At the DFT-r2SCAN level, Sc$_{3}$Mg$_{4}$In [No. 71] shows a mean Bader charge (Sc) of 0.92 e, a mean Bader charge (Mg) of -0.07 e and a mean Bader charge (In) of -2.50 e.

At the DFT-r2SCAN level, Sc$_{3}$Mg$_{3}$IrGe$_{2}$ [No. 189] shows a mean Bader charge (Sc) of 1.53 e, a mean Bader charge (Mg) of 1.51 e, a mean Bader charge (Ir) of -4.08 e and a mean Bader charge (Ge) of -2.52 e.

At the DFT-r2SCAN level, AgBiS$_{2}$ [No. 166] shows a mean Bader charge (Ag) of 0.50 e, a mean Bader charge (Bi) of 1.33 e and a mean Bader charge (S) of -0.91 e.

At the DFT-r2SCAN level, Y$_{2}$CoNi [No. 11] shows a mean Bader charge (Y) of 1.48 e, a mean Bader charge (Co) of -1.44 e and a mean Bader charge (Ni) of -1.52 e.

At the r2SCAN+rVV10 level, Tl2US4 [Pbam] shows a mean Bader charge (Tl) of 0.65 e, a mean Bader charge (U) of 2.15 e and a mean Bader charge (S) of -0.86 e.

At the r2SCAN+rVV10 level, ReBr3 [R-3m] shows a mean Bader charge (Re) of 1.06 e and a mean Bader charge (Br) of -0.35 e.

At the r2SCAN+rVV10 level, InTi$_{5}$Te$_{8}$ [No. 12] shows a mean Bader charge (In) of 0.61 e, a mean Bader charge (Ti) of 1.40 e and a mean Bader charge (Te) of -0.95 e.

According to DFT-r2SCAN, LaRhIn$_{2}$ [No. 63] has a mean Bader charge (La) of 1.37 e, a mean Bader charge (Rh) of -1.18 e and a mean Bader charge (In) of -0.10 e.

According to DFT-r2SCAN, ordered Zr$_{2.5}$Ti$_{2.5}$Sn$_{3}$ [No. 38] has a mean Bader charge (Zr) of 1.04 e, a mean Bader charge (Ti) of 1.00 e and a mean Bader charge (Sn) of -1.69 e.

At the DFT-r2SCAN level, Sc$_{8}$Ni$_{2}$Al [No. 12] shows a mean Bader charge (Sc) of 0.90 e, a mean Bader charge (Ni) of -2.59 e and a mean Bader charge (Al) of -2.02 e.

According to DFT-r2SCAN, Mg$_{3}$In$_{5}$Ga$_{3}$ [No. 189] has a mean Bader charge (Mg) of 1.45 e, a mean Bader charge (In) of -0.46 e and a mean Bader charge (Ga) of -0.68 e.

According to DFT-r2SCAN, TlV2O4(IO3)3 [Ima2] has a mean Bader charge (Tl) of 0.89 e, a mean Bader charge (V) of 2.34 e, a mean Bader charge (I) of 2.73 e and a mean Bader charge (O) of -1.06 e.

At the DFT-r2SCAN level, TiRhIr$_{6}$ [No. 225] shows a mean Bader charge (Ti) of 1.64 e, a mean Bader charge (Rh) of 0.17 e and a mean Bader charge (Ir) of -0.30 e.

At the DFT-r2SCAN level, Ca$_{8}$Rh$_{2}$Cu [No. 8] shows a mean Bader charge (Ca) of 1.10 e, a mean Bader charge (Rh) of -3.29 e and a mean Bader charge (Cu) of -2.21 e.

According to DFT-r2SCAN, La$_{4}$Cd$_{2}$TlIn [No. 166] has a mean Bader charge (La) of 1.20 e, a mean Bader charge (Cd) of -0.96 e, a mean Bader charge (Tl) of -1.48 e and a mean Bader charge (In) of -1.42 e.

According to DFT-r2SCAN, AlTa$_{2}$O$_{6}$ [No. 136] has a mean Bader charge (Al) of 2.60 e, a mean Bader charge (Ta) of 2.85 e and a mean Bader charge (O) of -1.38 e.

According to r2SCAN+rVV10, Rb$_{2}$SnIBr$_{5}$ [No. 107] has a mean Bader charge (Rb) of 0.87 e, a mean Bader charge (Sn) of 1.72 e, a mean Bader charge (I) of -0.48 e and a mean Bader charge (Br) of -0.60 e.

At the r2SCAN+rVV10 level, Cs$_{2}$HgBiH [No. 11] shows a mean Bader charge (Cs) of 0.72 e, a mean Bader charge (Hg) of -0.24 e, a mean Bader charge (Bi) of -0.76 e and a mean Bader charge (H) of -0.44 e.

According to DFT-r2SCAN, Nb$_{3}$Pd$_{2}$Cu [No. 123] has a mean Bader charge (Nb) of 0.82 e, a mean Bader charge (Pd) of -0.89 e and a mean Bader charge (Cu) of -0.70 e.

According to DFT-r2SCAN, BaCo$_{4}$B$_{4}$ [No. 86] has a mean Bader charge (Ba) of 1.19 e, a mean Bader charge (Co) of 0.08 e and a mean Bader charge (B) of -0.38 e.

According to DFT-r2SCAN, Zr6RuPt [I4/mmm] has a mean Bader charge (Zr) of 0.60 e, a mean Bader charge (Ru) of -1.62 e and a mean Bader charge (Pt) of -1.99 e.

At the r2SCAN+rVV10 level, Rb$_{2}$U$_{3}$Po$_{6}$ [No. 12] shows a mean Bader charge (Rb) of 0.78 e, a mean Bader charge (U) of 1.64 e and a mean Bader charge (Po) of -1.08 e.

According to DFT-r2SCAN, KCeON [No. 160] has a mean Bader charge (K) of 0.79 e, a mean Bader charge (Ce) of 2.10 e, a mean Bader charge (O) of -1.32 e and a mean Bader charge (N) of -1.57 e.

According to DFT-r2SCAN, Sr$_{3}$Mg$_{7}$Ag$_{2}$ [No. 166] has a mean Bader charge (Sr) of 1.22 e, a mean Bader charge (Mg) of 0.28 e and a mean Bader charge (Ag) of -2.81 e.